First-principles data

- LaScF6 in Fm-3m: r²SCAN calculated energy band gap 7.66 eV
- ScAlPAs in R3m, rhombohedral, -1% isotropic strain within the (11-20) plane: B1WC calculated energy band gap 1.68 eV